DFT results

Compound  Space group  System  Functional  Bulk resistivity at room temperature [μΩ-cm]  experimental value
TaCuNiAl  P4mm  -  DFT (PBEsol)  18.8  -
hcp calcium  -  started as Cmcm  r2SCAN meta-GGA  8.4  Ca (Fm-3m): resistivity 3.42 μΩ cm (298 K)